First-principles data

When a surface O atom (bonded to H and 2 Al; donating an H bond to O; 0.2 Å below the adsorbate-free surface's top heavy atom) beside reacted H2O (split into OH (on Al) and H (on O)) on bare amorphous Al2O3 (coverage 0.90 per nm²) is calculated with r2SCAN+rVV10 (remark: one small patch, and a learned potential made the glass; other products may be lower), the O-H bond distance is 1.00 Å, the smallest bond length d(O–Al) is 1.80 Å, the longest O–Al bond length is 1.86 Å and the d(H···O) of the donated H-bond is 1.62 Å. We ran r²SCAN on an O atom (bonded to 2 Ga and 1 Zn; 3.01 Å from the defect) at an O vacancy (charge 0; the missing O was bonded to 2 Ga and 1 Zn; nearest metals Ga at 1.5 Å, Ga at 1.8 Å, Ga at 3.2 Å, Zn at 3.3 Å and Zn at 3.4 Å) in amorphous multicomponent oxide with In, Ga and Zn cations in a mole ratio of 1:1:2 (remark: such values missed their lab check; a learned potential made the glass; includes a lasting rearrangement of the glass) and found that its ¹⁷O quadrupole coupling constant (C_Q) is -4.17 MHz and its electric-field-gradient (EFG) asymmetry η is 0.29. We ran HSE06 on the Si3≡Si• center with its central Si replaced by N near the interface between Al$_2$O$_3$ and Si(001) (0.9 Å into the Si from interface 1, the upper (001) face of Si against Al2O3) (remark: one site in one model; shallow levels aren't counted) and found that its stable charge state throughout the Si band gap is 0.00 e. When the reaction Mo(C6H6)(CO)3* → Mo(cyclo[CCHCHCHCHCH])(CO)3* + H* on Mo(110) precovered with 11.4 O per nm² (1.75 nm² cell) is calculated with rev-vdW-DF2 (remark: this method puts whole depositions too far uphill; the layer rearranges into a higher form than its reference, and a lower one may exist; the layer has a lower arrangement that the search missed), the surface reaction energy ΔE, each adsorbate in its own cell is 0.76 eV. When vacant O site near the boundary between non-crystalline ZrO$_2$ and non-crystalline SiO$_2$ (3.1 Å into the amorphous SiO2 from interface 1, at a site bonded to 2 Si) is calculated with TASK (remark: one site in one model; a metastable level in HSE06; the same calculation in HSE06 missed its lab check), the defect level (+2/+1) above E$_V$ of a-ZrO$_2$ is 2.53 eV and the defect level (+1/0) above E$_V$ of a-ZrO$_2$ is 2.48 eV. When the reaction [C5H8O2]H* + RuO4 → [C5H8O2]ORuO2(OH)* at a full inhibitor layer of pivalic acid (bound by tBuCOOH + NH2* → C5H9O2* + NH3; 3.4 per nm²), less one molecule per cell, on amorphous Si3N4 with 4.3 NH2 and 4.3 NH per nm² (1.16 nm² cell) is calculated with r2SCAN+rVV10 (remark: not checked against measurements; an unconfirmed saddle; its edge-sharing tetrahedra may be unusually reactive; one patch of a glass that a learned potential made; the slab has a lower form), the apparent activation energy relative to the separated reactants is 0.54 eV and the E$_{TS}$ − E$_{IS}$, with the adsorbed state as initial state (IS) is 1.29 eV. We ran rev-vdW-DF2 on B substituting for Se in free-standing monolayer InSe (remark: a lower bound, as the guest's own compounds aren't counted; not checked against measurements) and found that its formation energy E$_f$ of the neutral defect in the In-rich limit, relative to alpha-B is 3.37 eV and its formation energy E$_f$ of the neutral defect in the Se-rich limit, relative to alpha-B is 4.26 eV. When interstitial Ti in wurtzite GaN [P63mc] (net spin 0 μB at charge +4 and 1 μB at charge +3) is calculated with r2SCAN + one-dimensional multiphonon theory with HSE06 coupling (remark: from an extrapolated curve; other routes probably dominate; such values missed their lab check badly, and real capture can be far faster), the direct multiphonon electron capture cross-section at 300 K, charge state +4 is 3.5e-20 cm². We ran ωB97X-D3(BJ) on gaseous Nb(SiH2F)F4 and found that its dipole moment is 0.99 D. We ran r²SCAN on monoclinic (P21/c) Hf0.5Zr0.5O2 with Te on 6.25% of the cation sites (stress-free, one quasi-random Hf15Zr15Te2O64 cell) (remark: not checked against measurements) and found that its E − E_Pca2_1 is -56.6 meV per formula unit. When F on O's site in amorphous In-Ga-Zn oxide (In:Ga:Zn = 1:3:6) (at an O site originally bonded to Ga at 1.82 Å, Ga at 1.90 Å, Zn at 2.02 Å) is calculated with DD-PBE0 (remark: a learned potential made the glass; not checked against measurements; one site in one model; a lower form of another sort isn't counted), the (+/-) thermodynamic transition level below the conduction band edge is -0.10 eV. When (cyclopentadienyl)tris(dimethylamido)hafnium adsorbed on a full inhibitor layer of isopropanol (bound by iPrOH → C3H7O* + ½ H2; 3.8 per nm²), less one molecule per cell, on bare Ru(0001) (1.57 nm² cell, gas at 10 Pa) is calculated with transition-state theory on optB88-vdW//r2SCAN+rVV10 (remark: not checked against measurements; with estimated vibrations), the base-10 logarithm of the equilibrium fractional coverage of the intact adsorbate at 250 °C, without reactions is -7.2. We ran r2SCAN+rVV10 on cubic rocksalt (B1) GaN with 50% scandium substitution on the cation sublattice (stress-free, one quasi-random Ga24Sc24N48 cell) and found that its mean Bader charge on Ga atoms is 1.68 e, its mean Bader charge on Sc atoms is 1.91 e and its mean Bader charge on N atoms is -1.79 e. When the reaction TiBr4(g) + 7/3 Al(CH3)3(g) + 7/2 H2(g) → TiAl(s) + 4/3 AlBr3(g) + 7 CH4(g) is calculated with rev-vdW-DF2 (remark: this method missed its lab check, putting depositions too far uphill), the ZPE-uncorrected reaction energy (electronic energies only) is -4.62 eV, the ΔG at 200 °C with each gas at 1 bar is -4.30 eV, the ΔG at 300 °C with each gas at 1 bar is -4.35 eV and the ΔG at 400 °C with each gas at 1 bar is -4.38 eV. When boron at a substitutional site neighboring tin at a substitutional site in c-Si (charge -1, atom: B with 3 Si at 2.06 Å and 1 Sn at 2.29 Å, part of the defect) is calculated with PBEsol ΔSCF on r2SCAN geometries (remark: such values missed their lab check, which had only other elements; one k-point can split like atoms by about 0.3 eV), the B 1s binding energy minus that of boron substituting for silicon in charge state -1 is -0.10 eV. We ran r2SCAN+rVV10 on SiH3(NEt2) adsorbed on bare RuAl(110) (coverage 1.00 per nm², intact) (remark: at best metastable, as a reacted form is lower in r2SCAN+rVV10) and found that its net atoms-in-molecules (Bader) charge on the adsorbate is 0.05 e and its adsorbate-induced work-function shift, Δφ is -0.70 eV.